Compound; Space group; Case; Theory; Remark; Result
wz-GaN:Mg,Ge with 12.5% Mg and 12.5% Ge as percentages of all cation sites; -; zero stress, single Ga36Mg6Ge6N48 SQS, lowest-energy unconstrained switching path found, 48 f.u. reversed; r²SCAN+rVV10; -; "V‡ per cation site 23.39 Å^3; axial ratio c/a at the transition state 1.635; calculated band gap (at the transition state) 1.71 eV"
Ba-substituted polar orthorhombic Hf0.25Zr0.75O2 with Ba on 3.12% of cation sites and 1.56% of the O sites vacant to compensate it; -; σ = 0, one Zr24Hf7BaO63 SQS supercell, coherent polarization reversal with polar/spacer layer exchange; HSE06 on r²SCAN+rVV10 geometries; not checked against measurements; activation barrier for ferroelectric switching 54.4 meV per formula unit
GaEt3 adsorbed on bare hexagonal La2O3(0001); -; coverage 0.83 per nm², intact; r²SCAN+rVV10; not checked against measurements; E_ad (negative values indicate attraction to the surface) -1.82 eV
Pt(111) surface under thermal ALD of Pt with Pt(CH2CHCH2)2, HI and H2 supplied in turn; -; doses: 10 Pa for 2 s then 100 Pa for 10 s then 100 Pa for 10 s, with 5 s purges; a mean-field microkinetic model on RPBE//rev-vdW-DF2 (worse than guessing on published processes); "this model missed its lab check; the precursor already loosens a ligand as it lands; the model has no sink for the precursor's carbon, so any that stays limits growth"; minimum ALD-window substrate temperature (50–400 °C scanned) 50 °C
rutile germania; #136; Rh_{Ge}, charge 0, spin 1/2, about D2h symmetry, nucleus: O with 3 Ge at 1.87 to 1.92 Å, 3.46 Å from the atom with the most spin, mean of 4 alike; r²SCAN on HSE06 geometries; in a test radical the isotropic part was over 25% off the all-electron value; "isotropic ¹⁷O HFCC 0.89 MHz; anisotropic ¹⁷O hyperfine coupling constant b (A∥ = a + 2b) 0.36 MHz"
reaction Ru(Me-amd)2(CO)2* → Ru(CH3NC(CH3)NCH2)(Me-amd)(CO)2* + H* on Al-terminated RuAl(100) precovered with 14.9 Al per nm²; -; 1.61 nm² cell, Me-amd: N,N'-dimethylacetamidinate; rev-vdW-DF2; "this method missed its lab check on clean surfaces' barriers; the surface itself rearranges; the layer is metastable; it binds differently on the clean surface"; E_TS(covered) − E_TS(clean), both relative to the gas phase -0.10 eV
amorphous InGaZnO4 with a low mass density of 5.53 g cm⁻³; -; "Ga atom (neighbours O at 1.85, 1.87, 1.91, 1.97 and 2.10 Å; nearest metal Zn at 2.71 Å; 2.73 Å from the defect) at interstitial H (charge +1; as a hydroxyl; nearest metals Zn at 2.4 Å, Ga at 2.7 Å, Zn at 2.8 Å, Ga at 2.8 Å and Zn at 2.9 Å)"; HSE06 on r²SCAN geometries; "such values missed their lab check; a learned potential made the glass; the sign means little, as η is near 1"; "⁷¹Ga C_Q -14.8 MHz; asymmetry η_Q of the quadrupole coupling tensor 0.95"
one CO2 molecule on suspended monolayer 1H-MoS2 with a single-ring hole, three Mo and three S columns in top view removed; -; chemisorbed; r²SCAN+rVV10; one such state, which may not be the lowest; "longest C–O bond in the molecule 1.369 Å; maximum displacement of the membrane atoms 0.19 Å; total spin magnetic moment 0.00 μB"
clean, adatom-reconstructed silicon(111)-2×2 surface; -; "band of the Si-Si stretch of SiH2 bonded to C and Si (mixed with the motion of the slab's own bonds; one mode per cell) at the reacting site after the step SiH3CH3(g) → SiH2CH3* + H* (at an adatom and the nearest rest atom (bare Si and bare Si)), 1.5 nm² surface cell"; r²SCAN+rVV10; the product may have lower forms; weight of the assigned motion in the band 79 %
Zn→Al substitution (Zn in place of Al) at the Σ3 (112)[1-10] symmetric tilt GB in CsCl-structure IrAl; -; Al substitutional site, 1.3 Å off the boundary plane, 1 solute/0.88 nm²; DFT (r2SCAN); not checked against measurements; segregation energy relative to a substitutional site in bulk IrAl (negative = favorable segregation) -0.04 eV
layered hexagonal (held flat) AlN with Mg on 6.25% of the cation sites and compensating vacancies on 2.08% of the N sites; -; stress-free, one quasi-random Al45Mg3N47 cell; r²SCAN+rVV10; -; "Al effective coordination number 4.6; mean bond length around Al 1.944 Å; Mg effective coordination number 4.4; mean bond length around Mg 2.047 Å; N effective coordination number 4.7; mean bond length around N 1.948 Å"
hydroxylated (111)-oriented slab of bixbyite In2O3 with 3.4 bridged OH groups per nm²; -; "Ga atom (in C4H10Ga; bonded to 2 C, and to 2 O of the surface) of the adsorbed product of the step O-H* + GaEt3 → O-GaEt2* + C2H6, coverage = 0.56/nm2"; r²SCAN+rVV10; the product may have lower forms; "min. Ga-C bond distance 1.97 Å; maximum Ga–C bond length 1.98 Å; length of the shortest bond from gallium to surface oxygen 1.93 Å; maximum Ga–O bond distance to the substrate 1.97 Å; z − z(top heavy atom of the adsorbate-free surface) 1.4 Å"